formula  symmetry  system  functional  calculated band gap [eV]
Ni<sub>4</sub>CuSe<sub>8</sub>  F-43m, #216  (001) surface plane, 4.9 Å thick  DFT-HSE06  0.0
CaY<sub>2</sub>Au<sub>2</sub>CuIn<sub>3</sub>  Amm2, #38  (110) surface plane, 7.1 Å thick  DFT (LDA)  0.0
wurtsalt ZnZrN<sub>2</sub>  P3m1, #156  (11-20) surface plane, 8.2 Å thick  DFT-HSE06  3.2
Hf<sub>2</sub>Mn<sub>3</sub>Ga  P6<sub>3</sub>/mmc, #194  (10-10) surface plane, 12.7 Å thick  HSEsol  0.0